Computed values

KCr5Te8 (space group C2/m)
functional: r²SCAN+rVV10
volume scaling exponent of the magnetic moment: 0.35
incompressibility K: 38.0 GPa

ScMo2O6 (space group P21)
functional: r²SCAN+U
electron effective mass along b: 1.5 m_e
electron effective mass along a direction 5° from [100]: 1.9 m_e
me* at 5° from the ab-plane normal: 13 m_e

ordered Zr0.5Ti0.5N (space group I4_1/amd, tetragonal)
functional: r²SCAN
ħω_p (intraband, unscreened): 7.51 eV
minimum unscreened plasma energy over polarizations: 7.16 eV
lowest plasmon energy: 15.37 eV
−Re(ε)/Im(ε) at a wavelength of 633 nm: 4.0
fraction of incident sunlight absorbed by an opaque specimen: 23 %
daylight transmission at 10 nm thickness: 69 %

K3AcNp2Te6 (space group C2/m)
functional: HSE
calculated E_gap: 1.58 eV